Simulation summary

Q: What does PBEsol+D3(BJ) give for a (100)-oriented In2GaP2Sb surface [I-4m2, #119] (10.5 Å thick film)?
A: The calculated direct band gap is 0.391 eV.